Calculated properties

- Ca-Y-Zn compound CaYZn₄ in Immm: r2SCAN meta-GGA lattice constant a 4.426 Å, lattice constant b 7.276 Å, lattice constant c 7.659 Å, density 5.259 g/cm³, mean distance to the nearest neighbour 2.732 Å
- In₄NP₂As in R3m, at 4 GPa: r2SCAN meta-GGA lattice constant a 3.980 Å, lattice constant c 39.47 Å, density 5.613 g/cm³, mean distance to the nearest neighbour 2.390 Å, shortest distance from In to its first shell of neighbours 2.152 Å, longest distance from In to its first shell of neighbours 2.592 Å
- nickel telluride Ni₂Te in Cmcm, +1% biaxial strain parallel to (010): r²SCAN+rVV10 lattice constant a 3.636 Å, lattice constant b 15.63 Å, lattice constant c 3.676 Å, density 7.790 g/cm³, mean distance to the nearest neighbour 2.458 Å, shortest distance from Te to its first shell of neighbours 2.457 Å
- AlB₂N₃ in Cm, at 2.5 GPa: r²SCAN+rVV10 lattice constant a 5.681 Å, lattice constant b 2.623 Å, lattice constant c 6.970 Å, density 2.961 g/cm³, mean distance to the nearest neighbour 1.532 Å, shortest distance from B to its first shell of neighbours 1.471 Å